TASK on r2SCAN+rVV10 geometries gives the short-circuited Ru(0001)/Pca2_1-HfO$_{2}$(111)/Ru(0001) heterostructure (6 cation planes thick, hcp Ru strained to fit the film, abrupt single-domain model, polarization counted from cubic fluorite, with 1/2 F added for each outermost cation at its top interface, at the bottom electrode) (remark: the same calculation in r2SCAN+rVV10 missed its lab check; includes any change in the interface's bonding) a ferroelectric modulation of the electron barrier height (polarisation away from minus towards the electrode) of -0.19 eV.
r2SCAN+rVV10 gives one H2 molecule in amorphous Na2Si2O5 (at one cell's lowest site, centred 2.47 Å from the nearest atom of the undisturbed glass, closest contact H to O 2.36 Å, at rest) (remark: a learned potential made the glass; bonds of the glass change) a sum of the net Bader charges of the molecule's atoms of -0.01 e, an internuclear distance of the molecule's bond of 0.753 Å, a maximum atomic displacement of the glass of 0.57 Å and a distortion energy of the glass matrix of 0.01 eV.
RPBE//rev-vdW-DF2 gives SiH$_{4}$(a) → SiH$_{3}$(a) + H(a) on Ti$_{5}$Si$_{3}$(0001)-Si/Ti (remark: the program warned about an electronic state; it probably has a faster way to split) an activation energy from the adsorbed reactant of 0.48 eV and a transition-state energy relative to the gas-phase reactant of -1.18 eV.
DFT-r2SCAN gives a nitrogen monovacancy complexed with substitutional zinc on the gallium site (V$_{N}$–Zn$_{Ga}$) in wurtzite GaN [P6$_{3}$mc] (lowest formation energy configuration for each q) (remark: its two charges lie on unlike sites or axes; not checked against measurements) a (+2/0) defect level above the top of the valence band of 0.34 eV, a rate of change with pressure of E$_{T}$ − E$_{V}$ for the (+2/0) level of -39 meV/GPa and a pressure coefficient of the energy separation from the (+2/0) level up to the CBM of 74 meV/GPa.
r2SCAN on r2SCAN+rVV10 geometries predicts that an O atom (in C4H12NO3Si; bonded to O and C; accepting an H bond from O) of the adsorbed product of the step O-SiH2(NEt2)* + O3 → O-SiH2(NEtCHMe-OOOH)* (earlier: SiH2(NEt2)2 binds at O-H and loses NEt2 as HNEt2) on SiO$_{2}$(101) (α-cristobalite, single SiOH: 4.9 nm⁻²) (areal coverage of 0.61 per square nanometer) (remark: the product may have lower forms; less sure, as electrons probably drifted into a level that the hole pulls down) has an atoms-in-molecules (AIM) charge on O with the core vacancy present and its charge counted of -0.33 e and a number of electrons gained by the adsorbate on core-hole formation from Bader analysis, which overestimates the charge transfer of 0.08.
transition-state theory on ωB97M-V//r2SCAN+rVV10 predicts that the reaction O-InMe(dmp)* + H2O → O-In(OH)(dmp)* + CH4 (co-reactant's ligand exchange; following O-H* + InMe2(dmp) → O-InMe(dmp)* + CH4; the grafted In is bonded to two OH of the surface; dmp = 3-dimethylaminopropyl) on hydroxylated β-Ga$_{2}$O$_{3}$(010) surface (5.8 terminal OH nm⁻², 5.8 bridging OH nm⁻²) (1.37 nm² surface cell) (remark: r2SCAN+rVV10 missed its lab check on barriers; a higher saddle may lie on the way; the barrier may be largely the molecule's release from another site) has a log rate (base 10, s⁻¹ per free site) with the gas at 1 Torr as the initial state, at 100 °C of -8.0, a log rate (base 10, s⁻¹ per free site) with the gas at 1 Torr as the initial state, at 200 °C of -6.1, a log rate (base 10, s⁻¹ per free site) with the gas at 1 Torr as the initial state, at 300 °C of -4.8, a log rate (base 10, s⁻¹ per free site) with the gas at 1 Torr as the initial state, at 400 °C of -3.9, a log10 of the rate constant in s⁻¹ from the adsorbed state at 100 °C of -7.1 and a log10 of the rate constant in s⁻¹ from the adsorbed state at 200 °C of -3.1.
r2SCAN on HSE06 geometries gives Mo on Si's site in 4H-SiC [P63mc] (4H polytype, charge +1, spin 1/2, on the quasi-cubic site of Si, about Cs symmetry, nucleus: Mo with 4 C at 1.97 to 2.01 Å, part of the defect and with the most spin) (remark: transition-metal guests' couplings missed their lab check; the orbital term is left out, and may be large) a ⁹⁵Mo Fermi-contact hyperfine constant of 52.9 MHz and a molybdenum-95 axial hyperfine coupling b (A∥ = a + 2b) of 22.7 MHz.
HSE06 ΔSCF on r2SCAN+rVV10 geometries gives an O atom (bonded to C and Al; accepting an H bond from N) of intact adsorbed AlMe2(OiPr) on NH$_{2}$/H-terminated Si(100)-(2×1) (one of each per dimer, all NH$_{2}$ on the same side of the dimer row) (areal coverage of 0.85 per square nanometer) (remark: not checked against measurements) an O 1s core-level shift (CLS) referenced to the O with bonded neighbors C and Al in the free Me2Al(OiPr) molecule of -2.13 eV.
DFT-r2SCAN predicts that an O atom (bonded to 3 Ga; 3.11 Å from the defect) at an O vacancy holding one H (charge -1; as H on metal; the missing O was bonded to 3 In and 1 Ga; nearest metals In at 2.1 Å, In at 2.2 Å, Ga at 2.5 Å, In at 2.7 Å and In at 3.6 Å) in amorphous In-Ga oxide (In:Ga = 3:1) (remark: such values missed their lab check; a learned potential made the glass; it may ionize in a larger cell; metals trap two of the electrons, and in HSE06 such forms are almost never as stable as charge +1) has a ¹⁷O NMR quadrupolar coupling parameter C_Q of 5.04 MHz and an asymmetry η$_{Q}$ of the quadrupole coupling tensor of 0.14.
DFT-PBEsol gives tetragonal P42/nmc HfO$_{2}$ co-doped with Y on 6.25% of cation sites and H on 3.12% of anion sites (fully relaxed, single Hf$_{30}$Y$_{2}$O$_{62}$H$_{2}$ SQS) (remark: the same calculation in r2SCAN+rVV10 missed its lab check; linear only in small fields) a ⟨ε^S⟩, static relative permittivity of 69.9, a lowest eigenvalue of the clamped static dielectric tensor of 19.8, a middle principal static relative permittivity at fixed strain of 82.6 and a greatest principal value of the static relative permittivity tensor at zero strain change of 107.2.
PBEsol ΔSCF on r2SCAN+rVV10 geometries predicts that a C atom (in C7H11NTi; bonded to H, 2 C and Ti; one of 5 alike) of the adsorbed product of the step O-H* + O-Ti(C5H5)(NMe2)2* → (O)2Ti(C5H5)(NMe2)* + HNMe2 (earlier: TiCp(NMe2)3 binds at O-H and loses NMe2 as HNMe2) on hydroxylated (001) face of anatase-phase TiO$_{2}$ bearing 4.7 terminal OH groups per square nanometer (areal coverage of 0.78 per square nanometer) (remark: its lab check passed, but had no case like this; the real surface's full reconstruction is left out; the product may have lower forms) has an E$_{B}$(C 1s) (adsorbate-free surface E$_{vac}$ = 0, calibrated to one experimental line) of 289.80 eV.
DFT-PBEsol gives Hf$_{0.5}$Zr$_{0.5}$O$_{2}$ (polar orthorhombic Pca2₁) doped with Ca on 6.25% of the cation sublattice and charge-balanced by vacancies on 3.12% of O sites (polar-phase (111) in-plane lattice, ε$_{∥}$ = -2%, this phase in its lowest-energy epitaxial orientation, single quasirandom Hf$_{15}$Zr$_{15}$Ca$_{2}$O$_{62}$ supercell) (remark: not checked against measurements) a short lattice constant of the pseudocubic cell of 5.008 Å, a pseudocubic lattice parameter b$_{pc}$, with a$_{pc}$ ≤ b$_{pc}$ ≤ c$_{pc}$ of 5.073 Å and a largest pseudocubic lattice parameter of 5.203 Å.
DFT-r2SCAN gives an O atom (bonded to 2 In and 1 Ga; 2.99 Å from the defect) at an O vacancy (charge +2; the missing O was bonded to 3 In and 1 Ga; nearest metals Ga at 2.3 Å, In at 2.3 Å, In at 2.4 Å, In at 2.7 Å and Ga at 2.9 Å) in amorphous In-Ga-O with In:Ga = 1:2 (remark: not checked against measurements; a learned potential made the glass; without the cell's charged background, about 0.2 eV higher per unit of positive charge; with the core hole its sign may differ) an O 1s XPS binding energy shift (initial-state approximation) referenced to the mean of all O sites in the defect-free film of -0.10 eV and an initial-state O 1s core-level binding energy shift relative to the same atom in the defect-free structure of -0.05 eV.
DD-PBE0 on HSE06 geometries gives fluorine at an interstitial site complexed with substitutional nitrogen on the oxygen site (F$_{i}$–N$_{O}$) in m-ZrO$_{2}$ (charge -1, spin 1/2, on the O site with 3 Zr at a mean 2.09 Å, about C1 symmetry, nucleus: Zr with 6 O at 2.08 to 2.32 Å, 1 N at 2.12 Å and 1 F at 2.28 Å, 2.12 Å from the atom with the most spin) (remark: this charge is never the stable one; the sign means little, as η is near 1) a ⁹¹Zr nuclear quadrupole coupling constant (NQCC) of 18.4 MHz.
LDA on r2SCAN+rVV10 geometries gives a shorted capacitor of tetragonal (P4mm) BaTiO3 (001) between Ru(0001) electrodes (11 cation planes thick, ending in BaO, hcp Ru strained to fit the film, single domain) (remark: not checked against measurements; an interface reacted) an out-of-plane electric field E$_{film}$ (negative if opposed to the polarization P) of 0.5 MV/cm.
HSE06 on r2SCAN geometries predicts that a Ga atom (bonded to 5 O; to 4 O without the defect; 3.46 Å from the defect) at an O vacancy holding one H (charge -1; as H on metal; the missing O was bonded to 1 In, 1 Ga and 2 Zn; nearest metals In at 2.0 Å, Zn at 2.0 Å, Zn at 2.1 Å, Ga at 2.2 Å and Zn at 3.4 Å) in amorphous phase of In-Ga-Zn-O with 1:1:2 cation stoichiometry (remark: such values missed their lab check; a learned potential made the glass; metals trap two of the electrons, and in HSE06 such forms are almost never as stable as charge +1) has a gallium-71 quadrupolar coupling C_Q of 13.3 MHz.
ωB97M-V/SMD//B3LYP-D4 gives the wet-etch step in which aqueous OH⁻ breaks the Si-O bond of the SiO$_{2}$ cluster model Si(OSiH$_{3}$)$_{2}$F-OSiH$_{3}$ (associative pathway, 3 additional explicit waters, etchant concentration 1 mol/L) (remark: this method missed its lab check; no saddle was found, so a constrained structure stands in for it) a ΔG of TS1 for Si-O bond formation at 25 °C with respect to the separate reactants of 36.8 kJ/mol.
optB88-vdW on rev-vdW-DF2 geometries gives an ordered monolayer of the thiol C10H5F17S (R-SH → RS* + ½ H2, R = 1H,1H,2H,2H-perfluorodecyl) on clean Cu(110) (remark: not checked against measurements; without the metal adatoms that real thiolates bind; a thicker slab binds a little more weakly; a small difference, which magnifies errors) a reaction energy per additional molecule as coverage goes from 2.79 to 3.19 nm⁻² (negative if favourable) of -2.5 eV and a reaction energy per additional molecule as coverage goes from 3.19 to 3.72 nm⁻² (negative if favourable) of -2.5 eV.
HSE06 on r2SCAN geometries gives an In atom (bonded to 6 O; 3.46 Å from the defect) at interstitial H (charge +1; as a hydroxyl; nearest metals Ga at 2.6 Å, In at 2.7 Å, In at 2.8 Å, In at 2.8 Å and Ga at 3.1 Å) in amorphous In-Ga-O with In:Ga = 2:1 (remark: such values missed their lab check, which had only other elements; a learned potential made the glass) a ¹¹⁵In quadrupole coupling C_Q (eQV_zz/h) of 318 MHz.
RPBE on rescaled PBEsol geometries predicts that a free-standing 1.19 nm thick (0001) film of Co [P63/mmc] (6 atomic layers, with 9.6 H atoms/nm² adsorbed in an ordered layer on the top face, 300 K, current along [1-100]) (remark: not checked against measurements) has a ballistic conductance per unit width at E − E$_{F}$ = -0.2 eV of 14.9 G₀/nm, a ballistic conductance per unit width at E − E$_{F}$ = -0.1 eV of 15.3 G₀/nm, a ballistic conductance per unit width at E − E$_{F}$ = +0.1 eV of 16.7 G₀/nm and a ballistic conductance per unit width at E − E$_{F}$ = +0.2 eV of 17.9 G₀/nm.
r2SCAN+rVV10 on rescaled r2SCAN geometries predicts that P trapped at a vacancy of N in TiN [Fm-3m] (remark: not checked against measurements; the small cell strains the interstitial, raising its energy) has a base-10 logarithm of the number of vacancies per host atom needed to bind half of the phosphorus atoms at 100 °C of -95.2, a base-10 logarithm of the number of vacancies per host atom needed to bind half of the phosphorus atoms at 400 °C of -52.4 and a base-10 logarithm of the number of vacancies per host atom needed to bind half of the phosphorus atoms at 800 °C of -32.6.
r2SCAN+rVV10 predicts that the band of the antisymmetric N-C stretch of CH3 bonded to N (one mode per cell) at the reacting site after the step SiMe3(NMe2) → SiMe3* + NMe2* on bare α-Al$_{2}$O$_{3}$(0001) slab (cell area 1.4 nm²) (remark: such values missed their lab check in r2SCAN+rVV10; other bonds also changed, which the equation doesn't show; the product may have lower forms) has a vibrational frequency in the harmonic approximation of 1176 cm-1 and a harmonic wavenumber after deuteration (H → D) of 1173 cm-1.
r2SCAN+rVV10 predicts that the band of the antisymmetric W-O stretch of O bonded to Ga and W (mixed with the Ga-O stretch of O bonded to Ga and W; one mode per cell) at the reacting site after the step O-H* + O-WF5* → (O)2WF4* + HF (earlier: WF6 binds at O-H and loses F as HF) on amorphous InGaZnO4 with 6.9 OH per nm² (1.2 nm² cell) (remark: such values missed their lab check in r2SCAN+rVV10; one small patch, and a learned potential made the glass; the product may have lower forms) has a vibrational frequency in the harmonic approximation of 808 cm-1 and a harmonic wavenumber after deuteration (H → D) of 808 cm-1.
HSE06 on r2SCAN geometries predicts that an O atom (bonded to 1 In and 3 Zn; 3.65 Å from the defect) at interstitial H (charge +1; as a hydroxyl; nearest metals Zn at 2.5 Å, Zn at 2.5 Å, Zn at 2.7 Å, Zn at 2.7 Å and In at 2.8 Å) in amorphous In-Zn-O with In:Zn = 1:2 (remark: such values missed their lab check; a learned potential made the glass) has a ¹⁷O NMR quadrupolar coupling parameter C_Q of -2.37 MHz.